low-temperature orthorhombic CuLa2O4, Te_Cu center, 1 out of 4
functional: HISS
density of states within about 0.4 eV of the Fermi level: 0.086 states/eV per atom

GaMnGe [P4/nmm]
functional: r2SCAN+rVV10
density of states within about 0.4 eV of the Fermi level: 0.443 states/eV per atom
spin polarisation near the Fermi level: -23.54 %
largest spin moment on one atom: 3.414 μB
observed: ordered moment = 1.66 μB (Cu2Sb type, for Mn, M(I) site)

NiAs-type SnPt [P63/mmc], Y_Pt center, 1 out of 16
functional: r²SCAN
density of states within about 0.4 eV of the Fermi level: 0.404 states/eV per atom

Cu2CoTi [Fmmm]
functional: BEEF-vdW
density of states within about 0.4 eV of the Fermi level: 0.478 states/eV per atom

NiCo8B2Si4 [I-42m], Co_B^{0} center, 30-atom simulation cell
functional: PBEsol
density of states within about 0.4 eV of the Fermi level: 0.924 states/eV per atom
spin polarisation near the Fermi level: -15.94 %
net spin moment of the cell: 6.8 μB
largest spin moment on one atom: 1.464 μB

InCd6CuO8 [P-42m]
functional: r²SCAN
density of states within about 0.4 eV of the Fermi level: 0.154 states/eV per atom
spin polarisation near the Fermi level: -58.40 %
largest spin moment on one atom: 0.432 μB

Rh4YB4 [P42/nmc], Ag_Rh center, 6.25% Ag doping
functional: r²SCAN
density of states within about 0.4 eV of the Fermi level: 0.368 states/eV per atom

Al2CoFe4 [R-3m], Al_Fe^{0} center (next to 4 Al, 3 Co and 7 Fe), 28-atom simulation cell
functional: PBEsol
density of states within about 0.4 eV of the Fermi level: 0.817 states/eV per atom
spin polarisation near the Fermi level: 7.29 %
net spin moment of the cell: 28.92 μB
largest spin moment on one atom: 2.170 μB